DFT-r2SCAN predicts that the (100) GaCd₂AgO₄ surface [I4̄2m, no. 121] (12.8 Å thick layer) has a mean distance to the nearest neighbour of 1.972 Å, a distance between the film's outermost nuclei of 12.33 Å and a shortest distance between two atoms of 1.801 Å.
DFT-r2SCAN gives the (001) surface of CoCr2Te4 [C2/m] (11.6 Å film) a mean distance to the nearest neighbour of 2.642 Å, a distance between the film's outermost nuclei of 11.12 Å and a shortest distance between two atoms of 2.566 Å.
DFT-r2SCAN gives the (010) Al₅Co₂Rh₂Ru surface [Cm, no. 8] (8.2 Å thick layer) a mean distance to the nearest neighbour of 2.470 Å, a distance between the film's outermost nuclei of 6.276 Å and a shortest distance between two atoms of 2.392 Å.
DFT-r2SCAN gives the (100) AlAu₂Ca surface [Pnma, no. 62] (7.5 Å thick layer) a mean distance to the nearest neighbour of 2.679 Å, a distance between the film's outermost nuclei of 6.176 Å and a shortest distance between two atoms of 2.533 Å.